{"compound": "monoclinic Al6Ag5", "space_group": "C2/m", "method": "r²SCAN", "electrons per atom (filled shells, Ag 4d)": 9.8, "band centre from the Fermi level (filled shells, Ag 4d) [eV]": -5.56, "electrons per atom (filled shells, Al 3p)": 2.3, "band centre from the Fermi level (filled shells, Al 3p) [eV]": -4.21}
{"compound": "hexagonal Rh12Ba2Si7", "space_group": "P-6", "method": "r²SCAN", "interband ε2 (3 eV)": 12, "interband ε2 (5 eV)": 6.2}
{"compound": "cubic CuPdRhSb", "space_group": "F-43m", "system": "121Sb Mössbauer spectrum", "method": "r²SCAN", "isomer shift against InSb (Sb) [mm/s]": 2.85, "quadrupole coupling (Sb) [mm/s]": 0.00}
{"compound": "monoclinic ZnPt3Pd6", "space_group": "P2_1/m", "method": "r²SCAN", "volume [Å³ per atom]": 15}
{"compound": "tetragonal K4SiS4", "space_group": "P4_2/nmc", "method": "r2SCAN + SOC", "valence spin splitting [meV]": 0.00, "valence spin splitting coefficient α [eV Å]": 0.00, "conduction spin splitting [meV]": 0.00, "conduction spin splitting coefficient α [eV Å]": 0.00}
{"compound": "orthorhombic InYbCsSe3", "space_group": "Cmcm", "method": "r2SCAN+rVV10", "band centre from the Fermi level (filled shells, In 5s) [eV]": -7.84, "electrons per atom (filled shells, In 5p)": 1.6, "electrons per atom (filled shells, Se 4p)": 4.7, "band centre from the Fermi level (filled shells, Se 4p) [eV]": -3.79}
{"compound": "orthorhombic PuSI", "space_group": "Pmmn", "method": "HSE", "theoretical least direct gap [eV]": 1.90}
{"compound": "monoclinic PuLa2Rb3O6", "space_group": "C2/m", "method": "r2SCAN+U", "field gradient Vzz (La) [×10²¹ V/m²]": 20.1, "field gradient's asymmetry (La)": 0.03, "quadrupole coupling size (La) [MHz]": 100, "highest NQR line (La) [MHz]": 21.5}
{"compound": "orthorhombic IrY3O", "space_group": "Cmcm", "method": "r²SCAN", "field gradient Vzz (O) [×10²¹ V/m²]": 2.26, "field gradient's asymmetry (O)": 0.36, "quadrupole coupling size (O) [MHz]": 1.40, "highest NQR line (O) [MHz]": 0.409}
{"compound": "hexagonal Ba7BrClF12", "space_group": "P-6", "method": "r²SCAN", "energy of formation [eV per atom]": -4.0}
{"compound": "monoclinic HfU2Tl2Se6", "space_group": "C2/m", "method": "r2SCAN+rVV10", "mean Bader charge (Tl) [e]": 0.59, "mean Bader charge (U) [e]": 1.82, "mean Bader charge (Hf) [e]": 2.04, "mean Bader charge (Se) [e]": -1.14}
{"compound": "orthorhombic Ru3Y2Si5", "space_group": "Ibam", "method": "r²SCAN", "reflectance (450 nm) [%]": 43, "reflectance (550 nm) [%]": 43, "reflectance (633 nm) [%]": 44, "reflectance (650 nm) [%]": 45}
{"compound": "hexagonal Au5Mg", "space_group": "P-62m", "method": "r²SCAN", "theoretical band gap [eV]": 0.0}
{"compound": "rhombohedral VTl2NaBr6", "space_group": "R-3", "method": "r2SCAN+U+rVV10", "volume [Å³ per atom]": 30}
{"compound": "orthorhombic Al2GaCu2", "space_group": "Pmmn", "method": "r²SCAN", "mean Bader basin volume (Cu) [Å³]": 19.5, "mean Bader basin volume (Ga) [Å³]": 16.0, "mean Bader basin volume (Al) [Å³]": 8.9}
{"compound": "orthorhombic Zn2AgZr", "space_group": "Cmcm", "method": "r²SCAN", "states at the Fermi level per eV per atom of its element (Zr 4d)": 1.58, "states at the Fermi level per eV per atom of its element (Ag 4d)": 0.069, "states at the Fermi level per eV per atom of its element (Zn 3d)": 0.016}
{"compound": "hexagonal PbAgEr", "space_group": "P-62m", "method": "r²SCAN", "interband ε2 (3 eV)": 19, "interband ε2 (5 eV)": 7.2}
{"compound": "monoclinic GaTi6C3", "space_group": "P2_1/m", "method": "r²SCAN", "elastic constant (C46) [GPa]": 21.0}
{"compound": "monoclinic ZnAu8Cu2", "space_group": "C2/m", "method": "r²SCAN", "states at the Fermi level per eV per atom of its element (Cu 3d)": 0.13, "states at the Fermi level per eV per atom of its element (Au 5d)": 0.085, "states at the Fermi level per eV per atom of its element (Zn 3d)": 0.006}
{"compound": "monoclinic NpLa2K3S6", "space_group": "C2/m", "method": "r2SCAN+rVV10", "mean Bader charge (K) [e]": 0.81, "mean Bader charge (La) [e]": 1.91, "mean Bader charge (Np) [e]": 1.90, "mean Bader charge (S) [e]": -1.36}
{"compound": "monoclinic U2Gd3O10", "space_group": "Cm", "method": "HSE", "theoretical band gap [eV]": 2.3}
{"compound": "ScMg2HfPd4", "space_group": "R-3m", "method": "r²SCAN", "electrons per atom (filled shells, Sc 3d)": 1.8, "band centre from the Fermi level (filled shells, Sc 3d) [eV]": -2.42, "electrons per atom (filled shells, Hf 5d)": 3.0, "band centre from the Fermi level (filled shells, Hf 5d) [eV]": -2.84, "electrons per atom (filled shells, Pd 4d)": 9.4, "band centre from the Fermi level (filled shells, Pd 4d) [eV]": -3.60}
{"compound": "tetragonal Hf2Ce2O5S2", "space_group": "I4/mmm", "method": "r²SCAN", "quadrupole coupling size (S) [MHz]": 0.594, "highest NQR line (S) [MHz]": 0.307}
{"compound": "CaCuCmO3Cl", "space_group": "P4/nmm", "method": "r²SCAN", "hole mass (in the ab plane) [m_e]": 5.5}
{"compound": "Bi6O7Cl3F", "space_group": "Pnma", "method": "r2SCAN shifted to the HSE06 gap", "refractive index at long wavelengths": 2.26, "electronic permittivity": 5.09, "refractive index at 589 nm": 2.34, "birefringence at long wavelengths": 0.102, "birefringence at 589 nm": 0.113, "Abbe number": 22}
{"compound": "tetragonal Ca2GeSiN4", "space_group": "I-4", "method": "r²SCAN", "electron mass (in the ab plane) [m_e]": 0.40, "electron mass (along c) [m_e]": 0.37}
{"compound": "triclinic C15H7F3N2OS", "space_group": "P-1", "method": "r2SCAN+rVV10", "energy of formation [eV per atom]": -0.2}
{"compound": "cubic Zn2Rh6B", "space_group": "Fm-3m", "method": "r²SCAN", "permittivity at 633 nm (ε1)": -16, "permittivity at 633 nm (ε2)": 16}
{"compound": "orthorhombic IrNi3Ge2", "space_group": "Pmc2_1", "method": "r²SCAN", "interband ε2 (3 eV)": 13, "interband ε2 (5 eV)": 9.4}
{"compound": "tetragonal InPt4Ca2Ge3", "space_group": "P-4m2", "method": "r²SCAN", "reflectance (450 nm) [%]": 46, "reflectance (550 nm) [%]": 61, "reflectance (633 nm) [%]": 64, "reflectance (650 nm) [%]": 63}
{"compound": "monoclinic VP4O12", "space_group": "C2/m", "method": "r2SCAN+U", "energy above hull [meV/atom]": 38, "density [g/cm³]": 2.27}
{"compound": "trigonal InBiPbCl6", "space_group": "P-31c", "method": "HSE", "theoretical band gap [eV]": 2.9}